Computed values

Pd2AuCuSn4 (space group P-3m1, trigonal) | HSE | lowest zone-center optical phonon frequency (negative if imaginary): 59.08 cm-1
Sc2Ni2Zn (space group Immm, orthorhombic), at 4 GPa | SOGGA | DOS near EF (about ±0.2 eV): 0.612 states/eV per atom
W2Mo3Ni (space group Cm, monoclinic) | AM05 (remark: doubtful: it includes the strain energy of another functional's geometry) | formation enthalpy: 0.29 eV/atom
Ta5W4Co (space group P4/mmm, tetragonal) | GGA-PBEsol | V/N: 16.0 Å^3/atom
TiCoCu (space group I4mm, tetragonal) | GGA-PBEsol | total magnetic moment per atom: 0.11 Bohr magnetons per atom
Li7Mg5Ni4Ag2 (space group Cm, monoclinic), +0.5% biaxial strain in the (001) plane | HSEsol | computed energy band gap: 0.00 eV
MoAl2SbO8 (space group Cmmm), on the lattice of MoIn2SbO8 | r²SCAN | average nearest-neighbor distance: 2.018 Å | average Al-site bond length (6 nearest neighbors): 2.071 Å
InTlF6 (space group P-3) | GGA-PBEsol | formation enthalpy: -2.14 eV/atom
CsHBr2 (space group I4/mcm, tetragonal) | SG4 | B0: 9 GPa
β-germanium nitride (space group P63/m, hexagonal), +1% biaxial strain in the (11-20) plane | HSE (remark: doubtful) | harmonic average of the effective mass of holes over crystal directions: 2.542 mₑ
P2TeO8 (space group C2/m, monoclinic) | rVV10 (remark: doubtful: it relaxed to a cell whose proportions differ from the given one's by over 8%) | me*: 1.38 mₑ
NpSn3 (space group Pm-3m, cubic), +1.5% biaxial strain in the (001) plane | DFT-LDA | DOS near EF (about ±0.4 eV): 1.729 states/eV per atom | maximum local spin moment: 3.644 μB | strain energy: 4.017 meV atom⁻¹ | average in-plane normal stress (+ tensile, − compressive): 1.654 GPa; vs measured: unstrained NpSn3 (AuCu3 type, Pm-3m): ordered moment 0.29 μB (for Np, from Mössbauer effect, not neutrons)
Ta2Al2O2BrCl7 (space group P1) | rev-vdW-DF2 | V/N: 22.7 Å^3/atom
Y5AgIn4 (space group P4/mmm) | GGA-PBEsol | computed energy band gap: 0.00 eV
Mg5CoNi2O8 (space group P4/mmm, tetragonal) | AM05 (remark: not the ground state) | DOS near EF (about ±0.4 eV): 0.456 states/eV per atom | spin polarization near EF: -46.78 % | maximum local spin moment: 2.228 μB
La2Ag3Ni (space group Pmm2, orthorhombic) | HSE | computed energy band gap: 0.00 eV